Simulation summary

When KCl₅ [P1̄] is calculated with hybrid DFT (HSE06), the calculated band gap is 3.18 eV.